First-principles data

DFT (PBEsol) predicts that Al5Ni3 [P4/mmm, no. 123] has a bulk modulus of 142 GPa.
SevenNet-l3i5 (machine-learned potential) gives CdInAlO4 [R3m] a bulk modulus of 151 GPa.
PET-OMat-S (machine-learned potential) gives Hf2N4TiZr [C2/m, no. 12] a bulk modulus of 242 GPa.
PET-OMat-S (machine-learned potential) gives GeNi4O8Si [F-43m, no. 216] a bulk modulus of 182 GPa.
As measured, GaAs (F-43m) has a bulk modulus of 75 GPa (cubic). DFT (PBEsol) predicts that zinc-blende GaAs [F-43m] has a bulk modulus of 69 GPa.
PET-MAD-S 1.6 (machine-learned potential) gives HfN8Pb2Si3 [C2, no. 5] a bulk modulus of 149 GPa.
PET-OMat-S (machine-learned potential) gives Cu3NiZn4 [I4/mmm] a bulk modulus of 120 GPa.
MACE-MPA-0 (machine-learned potential) gives BiGe2Sb3Te8 [Pm, no. 6] a bulk modulus of 39 GPa.
r2SCAN meta-GGA predicts that In6SbAs4P [Cm] has a bulk modulus of 56 GPa.
PET-OMat-S+D3(BJ) (machine-learned potential) predicts that Sc2In3AlN6 [P2/m] has a bulk modulus of 184 GPa.
PET-OMat-S (machine-learned potential) predicts that Pb3CdSe2Te2 [R3m] has a bulk modulus of 43 GPa.
MACE-MPA-0+D3(BJ) (machine-learned potential) gives Bi3SeTe2 [P3m1, no. 156] a bulk modulus of 42 GPa.
DFT (PBE) gives Al4AsIn4P4Sb3 [R3m, no. 160] a bulk modulus of 55 GPa.
MACE-MPA-0 (machine-learned potential) gives C2NbSi [Cm, no. 8] a bulk modulus of 149 GPa.
PET-MAD-S 1.6 (machine-learned potential) predicts that AlAs3Ga5P3 [Pm, no. 6] has a bulk modulus of 71 GPa.
GFN1-xTB (tight binding) predicts that W3MoS5TeSe2 [Pm] (remark: doubtful: it relaxed to a cell whose proportions differ from the given one's by over 8%) has a bulk modulus of 65 GPa.
PET-OMat-S (machine-learned potential) gives AlAsInP [P3m1, no. 156] a bulk modulus of 62 GPa.
PET-OMat-S (machine-learned potential) gives CHfMo [P3m1, no. 156] a bulk modulus of 198 GPa.
DFT (PBEsol) predicts that HfWC [P3m1] has a bulk modulus of 251 GPa.
PET-OMat-S (machine-learned potential) gives AsBa4Bi2PZn2 [Cm, no. 8] a bulk modulus of 30 GPa.
SevenNet-l3i5 (machine-learned potential) predicts that GePt2Si [P21/m, no. 11] has a bulk modulus of 142 GPa.
MACE-MPA-0+D3(BJ) (machine-learned potential) gives Sb4Se3Te3 [P-1, no. 2] a bulk modulus of 32 GPa.
PET-OMat-S (machine-learned potential) gives YAl4 [Imma] a bulk modulus of 74 GPa.
DFT (PBEsol) predicts that Al2As3In2P [Amm2, no. 38] has a bulk modulus of 67 GPa.